{"compound": "H-terminated Ge(110) (one H per top Ge atom) with 2.2 HCl per nm² adsorbed", "system": "removal of one surface atom as GeH3(g), 1.36 nm² surface cell", "method": "RPBE//r2SCAN+rVV10", "remark": "not checked against measurements; a rebuilt layer, which a real surface needn't reach; an upper bound", "lowest-energy removal cost among the sites examined, any ligands taken off the surface [eV]": 2.54}
{"compound": "initially bare 4H-SiC(11-20), after adsorbing 14.9 HF per nm²", "system": "removal of one surface atom as SiF4(g), 1.07 nm² cell", "method": "HSE06//r2SCAN+rVV10", "remark": "not checked against measurements; a rebuilt layer, which a real surface needn't reach; an upper bound", "lowest-energy removal cost among the sites examined, any ligands taken off the surface [eV]": 2.93}